Calculated properties

Q: What does HSE06 hybrid DFT give for N on the O site (N(O)) in beta-Ga2O3 in C2/m (charge +2, spin 1/2, on the O site with 3 Ga at a mean 1.91 Å, about C1 symmetry, nucleus: Ga with 3 O at 1.81 to 1.84 Å and 1 N at 1.95 Å, 1.95 Å from the atom with the most spin) (remark: the isotropic part lacks core polarization)?
A: The isotropic hf interaction constant a of ⁶⁹Ga is -86.3 MHz and the Ga-69 dipolar hyperfine constant A_dip (A∥ = A_iso + 2A_dip) is 3.23 MHz.

Q: What does PBEsol on HSE06 geometries give for the H-vacancy pair (H(i)–V(As)) in zinc-blende GaAs (charge -1, spin 1/2, about C1 symmetry, nucleus: Ga with 1 H at 1.58 Å and 3 As at 2.44 to 2.47 Å, 3.92 Å from the atom with the most spin) (remark: this charge is never the stable one; the isotropic part lacks core polarization)?
A: The isotropic hf interaction constant a of ⁶⁹Ga is 103 MHz and the Ga-69 dipolar hyperfine constant A_dip (A∥ = A_iso + 2A_dip) is 6.72 MHz.

Q: What does PBEsol on HSE06 geometries give for Al on Ga's site next to interstitial N in wurtzite GaN in P63mc (charge 0, spin 1/2, about C1 symmetry, nucleus: Ga with 4 N at 1.86 to 1.93 Å, 1.86 Å from the atom with the most spin) (remark: the isotropic part lacks core polarization)?
A: The isotropic hf interaction constant a of ⁶⁹Ga is -65.4 MHz and the Ga-69 dipolar hyperfine constant A_dip (A∥ = A_iso + 2A_dip) is 2.68 MHz.

Task: estimate the HSE06 hybrid DFT result for the F-Al pair (F(i)–Al(Ga)) in InGaZnO4 in P2/m (Ga and Zn ordered in rows, charge 0, spin 1/2, about C1 symmetry, nucleus: Ga with 5 O at 1.87 to 2.14 Å, 3.44 Å from the atom with the most spin) (remark: the isotropic part lacks core polarization).
Answer: isotropic hf interaction constant a of ⁶⁹Ga -33.0 MHz and Ga-69 dipolar hyperfine constant A_dip (A∥ = A_iso + 2A_dip) 0.86 MHz

Task: estimate the DD-PBE0 on HSE06 geometries result for interstitial P in zinc-blende GaP in F-43m (charge 0, spin 1/2, about Cs symmetry, nucleus: Ga with 4 P at 2.33 to 2.41 Å, 2.78 Å from the atom with the most spin, mean of 2 alike) (remark: the isotropic part lacks core polarization).
Answer: isotropic hf interaction constant a of ⁶⁹Ga 22.1 MHz and Ga-69 dipolar hyperfine constant A_dip (A∥ = A_iso + 2A_dip) -2.32 MHz